Simulation summary

tetragonal Hf4 Ni1 P1 (#124), structure optimized with r2SCAN by LAK + Boltzmann transport with a constant relaxation time (remark: the same calculation in r2SCAN missed its lab check on Hall coefficients for a constant mean free path; a component's sign depends on the scattering that is assumed) → ordinary weak-field Hall coefficient at 295 K (negative if electron-like) (field along a) 1.38 ×10⁻¹⁰ m³/C, ordinary weak-field Hall coefficient at 295 K (negative if electron-like) (field along c) -5.85 ×10⁻¹⁰ m³/C, ordinary weak-field Hall coefficient at 295 K (negative if electron-like) (averaged over directions) -1.03 ×10⁻¹⁰ m³/C